| formula | symmetry | system | method | remark | result | experiment |
|---|---|---|---|---|---|---|
| Ca6HfS8 | Fm-3m | v_S⁰ (6-fold site), 30-atom cell, from the pure elements | DFT-LDA | doubtful: it includes the strain energy of another functional's geometry | E_f 5.1 eV | - |
| CaPbCu2As2F2 | Imma | - | MS-PBEl | doubtful: it includes the strain energy of another functional's geometry | energy relative to the composition-weighted average of CaCuAsF and PbCuAsF in their P4/nmm forms -9.188 meV/atom | - |
| InAu2SbBi2 | R3m | - | DFT-LDA | - | DOS near EF (about ±0.2 eV) 0.402 states/eV per atom | - |
| SrAg2GaS4 | I-42m | (100) face, 6.7 Å film | DFT (PBEsol) | - | γ_surf 0.4 J/m2 | - |
| Sr2Au3Bi | Fmmm | Au_i⁰, 36-atom cell | optB88-vdW | - | DOS near EF (about ±0.4 eV) 0.318 states/eV per atom | - |
| ZrV2B2 | I4/mmm | (100) face, 5.1 Å film | mBEEF | doubtful: it includes the strain energy of another functional's geometry | γ_surf 3.0 J/m2 | - |
| Sr5Pd2Sn | Fmmm | Sn_i⁰, 32-atom cell | DFT-LDA | doubtful: a label or description may not fit the structure that was computed | DOS near EF (about ±0.4 eV) 0.554 states/eV per atom | - |
| ordered Sr0.5Ca0.5Mg2O3 | C2 | - | vdW-DF-cx | doubtful: it includes the strain energy of another functional's geometry | energy relative to the composition-weighted average of SrCa5O6 and SrMg5O6 in their C2/m forms 37.37 meV/atom | - |
| Sr2SnBiO6 | Fm-3m | - | MACE-MPA-0 (machine-learned potential) | - | E_form -2.1 eV atom⁻¹ | - |
| Zr2VCN2 | Imm2 | (010) surface, 6.7 Å film | DFT (PBEsol) | - | electron work function 3.1 eV | - |
| Ag2CdGeS4 | Pna2_1 | Zn_Cd, 1 in 4 | r2SCAN meta-GGA | - | lattice constant a 13.69 Å; unit-cell parameter b 8.034 Å; c-axis length 6.593 Å; mean dopant-site bond length (CN = 4) 2.354 Å; relative change in volume per atom -1.732 % | - |
| Cd2ZnS3 | Cm | As_S (site 5 of 6), 1 in 18 | HSE06 hybrid DFT | doubtful: the cell isn't fully relaxed | computed widest band gap in the vicinity of the Fermi level 1.100 eV; computed E_gap (HOMO-LUMO) 0.815 eV; total spin moment per cell 1 Bohr magnetons; highest spin magnetic moment among all atomic sites 0.357 Bohr magnetons | - |
| ZnGaAlS4 | I-4 | Au_Zn, 1 in 5 | r2SCAN+D3(BJ)-ATM | - | total spin moment per cell 1 Bohr magnetons; highest spin magnetic moment among all atomic sites 0.269 Bohr magnetons | - |
| Y3Cu2 | Cmmm | (100) face, 6.6 Å film | MS0 | - | electron work function 3.1 eV | - |
| D03 Fe3Ga | Fm-3m | - | optB88-vdW | - | DOS near EF (about ±0.4 eV) 1.036 states/eV per atom; spin polarization around the Fermi energy -22.46 %; highest spin magnetic moment among all atomic sites 2.330 Bohr magnetons | ordered moment = 2.18 μB (for Fe, 298 K, site D) |
| AgInBi | Immm | (100) face, 8.3 Å film | HISS | - | computed VBM–CBM gap 0.0 eV | - |
| Ir7Cu | Fm-3m | Li_Cu, 1 in 4 | BLYP | doubtful: it includes the strain energy of another functional's geometry | substitutional energy -1.7 eV | - |
| K2Sr2Ge2O7 | P-3 | - | MACE-MPA-0 (machine-learned potential) | - | cell volume per atom 20 Å³/atom | - |
| SrSc2In3 | P4/mmm | - | HSE06 hybrid DFT | doubtful: it includes the strain energy of another functional's geometry | E_form -0.5 eV atom⁻¹ | - |
| SnHgS2 | P-1 | - | DFT-LDA | - | DOS near EF (about ±0.2 eV) 0.379 states/eV per atom | - |
| Hf2ZrSe4 | P1 | - | PET-MAD-S 1.6 (machine-learned potential) | - | energy relative to the composition-weighted average of Zr3Se4 and Hf3Se4 in their C2/m forms -4.744 meV/atom | - |
| Fe8Si | I4/mmm | (101) face, 6.2 Å film | r2SCAN meta-GGA | - | spin polarization around the Fermi energy -41.28 %; highest spin magnetic moment among all atomic sites 3.050 Bohr magnetons | - |
| Hg2ZnSeTe2 | Cm | (010) face, 6.6 Å film | r2SCAN meta-GGA | - | electron affinity 4.1 eV | - |
| ZnSiCS | P3m1 | - | DFT (PBEsol) | - | static dielectric constant 11 | - |